Simulation summary

Crystal; Case; Method; Remark; Harmonic wavenumber [cm-1]; Harmonic wavenumber with D in place of H [cm-1]
SiO2(101) (α-cristobalite, 4.9 single silanols/nm²); band of the Mo-O stretch of O bonded to Mo (one mode per cell) at the reacting site after the step O-MoOCl3* + H2O → O-MoOCl2(OH)* + HCl (earlier: MoOCl4 binds at O-H and loses Cl as HCl), 1.6 nm² per periodic cell; r2SCAN+rVV10; "such values missed their lab check in r2SCAN+rVV10; the product may have lower forms"; 1059; 1056